First-principles data

Q: What does PBEsol ΔSCF on r2SCAN+rVV10 geometries give for a surface O atom (bonded to Si, and to Si of the adsorbate; 0.1 Å above the adsorbate-free surface's top heavy atom) beside the adsorbed product of the step O-SiMe2(NMe2)* + N2O → O-SiMe(NMe2)(OMe)* + N2 (earlier: SiMe2(NMe2)2 binds at O-H and loses NMe2 as HNMe2) on (101)-oriented α-cristobalite SiO$_2$ with a single-silanol surface concentration of 4.9 × 10¹⁴ cm⁻² (at a coverage of 0.61/nm²) (remark: its lab check passed, but had no case like this; the product may have lower forms)?
A: The core-level O 1s binding energy (from the vacuum level of the adsorbate-free surface, calibrated to one measured line) is 537.95 eV and the core-level O 1s binding-energy shift (relative to the substrate's own line) is 0.01 eV.

Task: estimate the HSE06 ΔSCF on r2SCAN+rVV10 geometries result for a surface O atom (bonded to 2 Hf, and to Hf of the adsorbate; level with the adsorbate-free surface's top heavy atom) beside the adsorbed product of the step HfCp(NMe2)3 → Hf(C5H5)(NMe2)2* + NMe2* on clean monoclinic HfO$_2$($\bar{1}$11) surface (at a coverage of 0.76/nm²) (remark: its lab check passed, but had no case like this; the product may have lower forms).
Answer: core-level O 1s binding energy (from the vacuum level of the adsorbate-free surface, calibrated to one measured line) 535.20 eV and core-level O 1s binding-energy shift (relative to the substrate's own line) -0.29 eV

Q: What does r2SCAN ΔSCF on r2SCAN+rVV10 geometries give for an O atom (in CO; bonded to C, and to 2 W of the surface) of reacted W(CO)6 (split into C5O5W (on W) and CO (on W)) on clean W(110) (at a coverage of 0.88/nm²) (remark: its lab check passed, but had no case like this; other products may be lower)?
A: The core-level O 1s binding energy (from the Fermi level, calibrated to one measured line) is 531.90 eV.

Task: estimate the HSE06 ΔSCF on r2SCAN+rVV10 geometries result for an O atom (bonded to H and C; donating an H bond to F) of intact adsorbed acetic acid on F-terminated amorphous Al$_2$O$_3$ (7.2 F nm⁻²) (at a coverage of 0.90/nm²) (remark: its lab check passed, but had no case like this; one small patch, and a learned potential made the glass; the surface is metastable, as it has a lower form).
Answer: core-level O 1s binding energy (from the vacuum level of the adsorbate-free surface, calibrated to one measured line) 541.21 eV and core-level O 1s binding-energy shift (relative to the substrate's own line) 3.49 eV